1. ScIn3Bi2O4 in Amm2: r²SCAN (remark: doubtful: the cell and its end members may not have kept one structure) energy of mixing from Sc2BiO2 and In2BiO2 in the I4/mmm structure 4.972 meV/atom
2. Sc3InBi2O4 in Amm2: r²SCAN (remark: doubtful: the cell and its end members may not have kept one structure) energy of mixing from Sc2BiO2 and In2BiO2 in the I4/mmm structure -7.440 meV/atom